crystal & symmetry & system & method & remark & result \\
\hline
dissociation of adsorbed CuI into Cu and I on the Al-terminated (001) surface of θ-CuAl2 at a precoverage of 21.9 Cu per nm² & - & in-plane cell area 1.46 nm² & harmonic transition-state theory on r2SCAN+rVV10//rev-vdW-DF2 & the same calculation in rev-vdW-DF2 missed its lab check on clean surfaces' barriers; the layer has a lower arrangement that the search missed; the barrier may be far too high, as the path may not begin at the reactant's lowest pose; the surface itself rearranges; counts from the reactant's rearranged layer; the top may be too high, as its layer is in a higher form than the reactant's; the layer is metastable & log10 of the probability of reaction per surface impingement from the gas at 300 °C 0.0 \\
Mn on the Si site at the Σ3 (112)[1-10] symmetric tilt GB in CaF₂-type CoSi2 & - & segregant areal density 2.89 nm^-2 & r2SCAN meta-GGA & - & shortest Mn-Co contact 2.42 Å; shortest Mn-Si contact 2.42 Å; Mn solute Bader net charge 0.64 e; Δδ_n (normal expansion, relative to clean GB) -0.01 Å; Mn solute magnetic moment 3.20 μ_B \\
SnO2 with an amorphous structure & - & reaction Sn-O + HBr → Sn-Br + H-O of one molecule with one Sn-O bond, for one 2.04 Å Sn–O bond chosen for its low-energy transition state, attacked Sn coordinated by 6 O, leaving O by 3 Sn, Sn–O–Sn angles 100° and 121° to that bond & r2SCAN+rVV10 & this method missed its lab check on reaction energies; a learned potential made the glass; other bonds change too; the search is unsure in glasses with a metal; the molecule splits at another bond first; the attacked bond doesn't fully break & E(product) − E(empty glass) − E(free molecule) 0.45 eV \\
non-crystalline Ga-Zn oxide of metal composition Ga:Zn = 1:1 & - & O atom (bonded to 3 Ga and 1 Zn; 3.84 Å from the defect) at an O vacancy (charge +2; the missing O was bonded to 2 Ga and 1 Zn; nearest metals Zn at 1.8 Å, Ga at 2.0 Å, Ga at 2.4 Å, Ga at 3.0 Å and Zn at 3.2 Å) & r2SCAN meta-GGA & such values missed their lab check; a learned potential made the glass; the sign means little, as η is near 1 & electric quadrupole coupling constant C_Q of the O-17 nucleus 2.41 MHz; quadrupolar asymmetry parameter η_Q 0.92 \\
wurtzite aluminium nitride & - & B_Al–Hf_Al, charge 0, spin 1/2, about C1 symmetry, nucleus: Al with 4 N at 1.85 to 1.90 Å, 3.26 Å from the atom with the most spin & r2SCAN on HSE06 geometries & - & ²⁷Al quadrupolar coupling constant 2.42 MHz; net spin within the atom's Voronoi cell 0.013 electrons \\
(2×1) Si(100) with one hydrogen atom chemisorbed on each atom of the surface dimers & - & etch step (*Si)2(*SiH)SiF + HF(g) + H2O(g) → (*Si)(*SiH)SiF2 + *SiH + H2O(g) (HF breaking the Si-Si back bond, with H2O as the proton's relay; doped with As; As in place of a subsurface Si, two bonds from the site), simulation cell of 1.18 nm² & transition-state theory on HSE06-D3(BJ)//r2SCAN+rVV10 & r2SCAN+rVV10 missed its lab check on barriers; a lower path may exist; a state is metallic, and so sensitive to the k-mesh; for very heavy doping, and the dopant's effect is uncertain by about 0.1 eV; its electronic state is in doubt & log₁₀[k(25 °C)/s⁻¹] for reaction from the adsorbed complex -11.8; log₁₀[k(250 °C)/s⁻¹] for reaction from the adsorbed complex -1.5; log₁₀[k(600 °C)/s⁻¹] for reaction from the adsorbed complex 4.0 \\
the gas-phase dissociative ionization e⁻ + SnCl2(OEt) → SnCl(OEt) + Cl⁺ + 2 e⁻ & - & - & CCSD(T)//ωB97X-D3(BJ) & not checked against measurements & thermodynamic threshold energy at 0 K 14.63 eV \\
non-crystalline In-Zn oxide of metal composition In:Zn = 1:3 & - & O atom (of a hydroxyl; neighbours Zn at 2.00 Å (which has 4 O), Zn at 2.01 Å (4 O), Zn at 2.07 Å (5 O); H at 0.968 Å; 0.97 Å from the defect) at an O vacancy holding two H (charge +2; as one H on metal and a hydroxyl; the missing O was bonded to 3 In and 1 Zn; nearest metals Zn at 1.7 Å, In at 2.0 Å, In at 2.6 Å, In at 3.0 Å and In at 3.6 Å) & LAK ΔSCF on r2SCAN geometries & a learned potential made the glass; without the cell's charged background, about 0.2 eV higher per unit of positive charge & ΔE_B(O 1s) with respect to the pristine-film O average 2.25 eV \\
cubic indium(III) phosphide & F-43m & lattice P atom given an initial recoil energy, one 10.9 eV recoil event along [0.75 0.4 1] in a 144-atom cell at 0 K, 4-fold coordinated by In, launched 54° from the vector to a bonded neighbour, initial line of flight passing 1.4 Å from the P atom 3.9 Å ahead & r2SCAN meta-GGA & not checked against measurements & stored defect energy after relaxation 3.16 eV \\
InAl3P4 & P-43m & Pt on In's site, an ordered alloy & r2SCAN with HSE06 band edges & spin-orbit coupling matters here, and is left out; less sure for a partly filled d or f shell; the host's gap may be too narrow & (+/0) charge transition level above the VBM 0.66 eV; (+/0) charge transition level below the CBM 1.75 eV; (0/-) charge transition level above the VBM 1.42 eV; (0/-) charge transition level below the CBM 0.99 eV; (-/2-) charge transition level above the VBM 1.94 eV; (-/2-) charge transition level below the CBM 0.46 eV \\
Mg_Al substitutional defect at the coincidence interface between RuAl(110) and O-terminated SiO2(0001) (α-quartz) & - & 1 solute per 1.26 nm², 10:6 surface unit cell match, twist angle 0°, SiO2 strain 1.1% and -1% & DFT (PBEsol) & the same calculation in r2SCAN missed its lab check; an idealized interface, with no sites tried inside the SiO2; the partner has distorted; the interface was relaxed in a higher electronic state; the conductor would break within itself first; the fracture surfaces are metastable; the bare oxygen-rich face may have a lower form & free-surface minus interface segregation energy per solute atom (Rice-Wang, negative = embrittling), with the solute on the RuAl fracture surface 0.04 eV \\
antipolar orthorhombic (Pbca) ZrO2 with Sc on 6.25% of the cation sites and V on 6.25% of the cation sites & - & stress-free, one quasi-random Zr28Sc2V2O64 cell & r2SCAN+rVV10 & - & effective coordination number (ECN) of O 3.4; mean interatomic distance from O to its bonded neighbors 2.120 Å \\
InGaZnO4 & - & recoiling O atom, layered, Ga/Zn-ordered structure, axes b < a < c, bonded to 2 Ga and 2 Zn, 182-atom cell at 0 K, kicked about 3° off [-100], 58° from pointing at a bonded neighbour, on a line that passes 0.5 Å from the Ga atom 3.9 Å ahead, one trajectory after a recoil of 24.8 eV & HSE06 on r2SCAN geometries & not checked against measurements; may be off, as a trajectory didn't conserve energy well & trajectory maximum of E_pot − E_pot(perfect crystal) 19.34 eV \\
non-crystalline Ga-Zn oxide of metal composition Ga:Zn = 1:2 & - & O atom (neighbours Ga at 1.85 Å (which has 4 O), Ga at 1.92 Å (4 O), Zn at 1.96 Å (4 O); 2.76 Å from the defect) at an O vacancy (charge 0; the missing O was bonded to 2 Ga and 1 Zn; nearest metals Zn at 1.5 Å, Ga at 1.9 Å, Ga at 2.4 Å, Zn at 3.2 Å and Zn at 3.4 Å), 1 eV broadening, energies calibrated against the measured ZnO peak & r2SCAN with half a core hole & not checked against measurements; a learned potential made the glass & oxygen K-edge photoabsorption cross section at peak 1 of 3 1.08 Mb; O K-edge XANES peak height (absolute cross section, 2nd of 3 peaks) 1.10 Mb; O K-edge XANES peak cross-section (peak 3 of 3) 0.62 Mb \\
[Ce(H3SiO4)2(H2O)6]⁺ in aqueous solution & - & square antiprismatic, doublet, ligand bound by 2 O, protonated at O ×6; ligand, in any protonation state: silicate & B3LYP-D4/C-PCM with 12 explicit outer waters & - & average Ce–O(ligand) bond length 2.349 Å; average Ce–O_w bond distance 2.664 Å; number of H-bonds donated by the solute to the outer waters 14; number of hydrogen bonds accepted from outer-sphere water molecules 7 \\
amorphous 1:4:1 indium-gallium-zinc oxide & - & In atom (bonded to 6 O at 2.03 to 2.41 Å), quenched sample no. 4, free of defects & HSE06 on r2SCAN geometries & such values missed their lab check, which had only other elements; a learned potential made the glass & quadrupole coupling constant C_Q of ¹¹⁵In -267 MHz \\
non-crystalline In-Ga oxide of metal composition In:Ga = 1:5 & - & O atom (bonded to 3 Ga; 3.18 Å from the defect) at interstitial H (charge -1; as H on metal; nearest metals Ga at 1.5 Å, Ga at 2.7 Å, Ga at 2.8 Å, Ga at 2.9 Å and Ga at 3.1 Å) & HSE06 on r2SCAN geometries & such values missed their lab check; a learned potential made the glass; usually not the lowest form at this charge & electric quadrupole coupling constant C_Q of the O-17 nucleus 5.86 MHz \\
freestanding (110)-oriented film of rocksalt ZnO (Fm-3m, 10 cation layers thick) & - & 2×2 in-plane cell, uptake of 3 H2O per face per 51 Å² & r2SCAN+rVV10 & not checked against measurements & in-plane surface stress τ in the direction of the 6.02 Å cell vector (positive in tension) -1.98 N/m; surface stress f_⊥ (perpendicular to the 6.02 Å cell edge, positive for tension) -1.21 N/m; absolute value of the shear surface stress τ_xy with x parallel to the 6.02 Å lattice vector 0.15 N/m \\
amorphous 2:1:2 indium-gallium-zinc oxide & - & In atom (bonded to 7 O; 3.79 Å from the defect) at an O vacancy holding one H (charge +1; as H on metal; the missing O was bonded to 1 Ga and 3 Zn; nearest metals Zn at 2.0 Å, Zn at 2.2 Å, Ga at 2.3 Å, Zn at 2.7 Å and Zn at 3.3 Å) & HSE06 on r2SCAN geometries & such values missed their lab check, which had only other elements; a learned potential made the glass & quadrupole coupling constant C_Q of ¹¹⁵In -92 MHz \\
reaction [ScF2(H2O)4]⁺(aq) ⇌ [ScF2(OH)(H2O)3](aq) + H⁺(aq) & - & - & r2SCAN-D4/SMD//B3LYP-D4 with no outer waters and a literature proton hydration energy & the same calculation in ωB97M-V/SMD missed its lab check; the method's mean absolute error on like measurements is 4.0 log units & acidity constant pK_a at 25 °C 5.5 \\
a-SiO2 surface with 4.1 Si-CH3 moieties per nm² & - & one impact of a neutral 25 eV Xe atom, incident along the normal, on a line that passes 0.98 Å from H 1.2 Å above the top and 1.54 Å from H 1.4 Å above the top, slab at 0 K & r2SCAN molecular dynamics & the total energy wasn't well conserved; one trajectory, not a mean; a learned potential made the glass & total kinetic energy of the atoms remaining at the end of the 896 fs trajectory 3.56 eV; ΔPE at the last time step (896 fs) 3.34 eV; energy dissipated by the damping representing the surrounding solid by the end of the 896 fs run 20.64 eV \\
perovskite superlattice with CaTiO3 and CaZrO3 layered parallel to the (111) plane & - & (m, n) = (3, 1) cation planes, stress σ = 0, SG P21/c, pc axes a ≤ b ≤ c & r2SCAN+rVV10 & this method missed its lab check & soft-mode wavenumber along a 103 cm⁻¹; wavenumber of the soft transverse optical phonon polarised along b 94 cm⁻¹; soft phonon frequency for polarization along c 94 cm⁻¹; soft-mode share of the a-axis lattice permittivity 0.24; soft-mode fraction of the ionic dielectric tensor component ε_ion,bb 0.12; fractional soft-mode contribution to ε_ion along c 0.12 \\
antipolar orthorhombic (Pbca) Hf0.5Zr0.5O2 co-doped with 12.5 cat.% La and 6.25 cat.% Mo & - & zero stress, one Hf13Zr13La4Mo2O64 special quasirandom structure (SQS) & r2SCAN+rVV10 & not checked against measurements & ΔE relative to the polar Pca2_1 phase 4.4 meV per formula unit \\
CH2OH adsorbed on a (321) molybdenum surface already carrying 1.8 acetylacetonate groups per square nanometer & - & 1.67 nm² cell, acac: acetylacetonate & RPBE//rev-vdW-DF2 & the same calculation in rev-vdW-DF2 missed its lab check on clean surfaces; the layer has a lower arrangement that the search missed; the clean surface's cell may differ in width & weakening of adsorption relative to the clean surface (positive if weaker) 0.18 eV \\